With PBEsol with a finer k-mesh on r²SCAN+rVV10 geometries, we obtain for the Ru/o-Hf0.5Zr0.5O2/Ru stack in short circuit ((111)-oriented Pca2_1 film, (0001)-oriented metal) (6 cation planes thick, ordered alloy, hcp Ru strained to fit the film, abrupt single-domain model, polarization counted from cubic fluorite, with Sn in place of all the outermost cations at its top interface) (remark: not checked against measurements) a Eup − E_down per unit area of -0.39 J m⁻².

With r²SCAN+rVV10, we obtain for a shorted capacitor of tetragonal (P4mm) PbTiO3 (001) between VN(001) electrodes (16 cation planes thick, ending in TiO2 below and PbO above, rock-salt VN strained to fit the film, abrupt single-domain model) (remark: not checked against measurements; the electrode is strained by up to 5.3%) a Eup − E_down per unit area of 0.27 J m⁻².

Calculations on the Al(111)/Al0.67Sc0.33N(0001)/W(110) capacitor, listed top to bottom, with wurtzite Al0.67Sc0.33N, short-circuited (8 cation planes thick, ordered alloy with zigzag chains of the rarer cation, bcc W and fcc Al strained to fit the film, abrupt single-domain model) with PBEsol with a finer k-mesh on r²SCAN+rVV10 geometries (remark: not checked against measurements; an electrode reconstructed) yield a Eup − E_down per unit area of 0.23 J m⁻².

Calculations on a shorted capacitor of wurtzite Al0.67Sc0.33N (0001) between Ru(0001) electrodes (8 cation planes thick, ordered alloy with zigzag chains of the rarer cation, hcp Ru strained to fit the film, abrupt single-domain model, with 1 N added for each outermost cation at its top interface) with PBEsol with a finer k-mesh on r²SCAN+rVV10 geometries (remark: not checked against measurements) yield a Eup − E_down per unit area of -2.51 J m⁻².

Calculations on a short-circuited capacitor of tetragonal P4mm PbTiO3(001) with Ru-terminated RuAl(001) electrodes (16 cation planes thick, ending in TiO2 below and PbO above, CsCl-type RuAl strained to fit the film, abrupt single-domain model) with spin-polarized r²SCAN+rVV10 on geometries relaxed without spin (remark: not checked against measurements; the electrode is strained by up to 8.0%; an energy is sensitive to spin) yield a Eup − E_down per unit area of 0.16 J m⁻².

With PBEsol with a finer k-mesh on r²SCAN+rVV10 geometries, we obtain for a polar Pca2_1 Hf0.5Zr0.5O2(001) slab between the Ti faces of two TiN(111) electrodes shorted together (8 cation planes thick, ordered alloy, rock-salt TiN strained to fit the film, abrupt single-domain model, polarization counted from cubic fluorite, with 1/2 O removed and 1/2 N added for each outermost cation at its top interface) (remark: not checked against measurements) a Eup − E_down per unit area of -0.09 J m⁻².

Calculations on a short-circuited metal/ferroelectric/metal stack of wurtzite Al0.67Sc0.33N (0001) on Mo(110), topped by W(110) (8 cation planes thick, ordered alloy with zigzag chains of the rarer cation, bcc Mo and bcc W strained to fit the film, abrupt single-domain model) with PBEsol with a finer k-mesh on r²SCAN+rVV10 geometries (remark: not checked against measurements) yield a Eup − E_down per unit area of -0.14 J m⁻².

With PBEsol with a finer k-mesh on r²SCAN+rVV10 geometries, we obtain for a shorted capacitor of wurtzite Al0.67Sc0.33N (0001) between Mo(110) electrodes (8 cation planes thick, ordered alloy with zigzag chains of the rarer cation, bcc Mo strained to fit the film, abrupt single-domain model, with Al in place of all the outermost cations at its top interface) (remark: not checked against measurements) a Eup − E_down per unit area of 0.03 J m⁻².

With r²SCAN+rVV10, we obtain for a short-circuited Pt(111)/Hf0.5Zr0.5O2(111)/Pt(111) capacitor with the film in the ferroelectric Pca2_1 phase (6 cation planes thick, ordered alloy, fcc Pt strained to fit the film, abrupt single-domain model, polarization counted from cubic fluorite, with 1/2 O removed and 1/2 N added for each outermost cation at its top interface) (remark: not checked against measurements; an electrode reconstructed; an energy is sensitive to the k-mesh) a Eup − E_down per unit area of 0.08 J m⁻².